DFT results

At the optB88-vdW//r2SCAN+rVV10 level, the reaction [C3H3N2]* + Ru(tmm)(CO)3 → [C3H3N2]Ru(tmm)(CO)2* + CO (Ru(tmm)(CO)3 = tricarbonyl(trimethylenemethane)ruthenium) at a full inhibitor layer of imidazole (bound by imidazole → C3H3N2* + ½ H2; 3.9 per nm²) on bare TiN(100) (1.78 nm² cell) (remark: not checked against measurements; a higher saddle may lie on the way; from a constrained structure, not a true saddle; its electronic state is in doubt; other bonds change too; the top may be a constrained point on the way into the layer) shows a ΔE‡ relative to the separated reactants of 0.70 eV.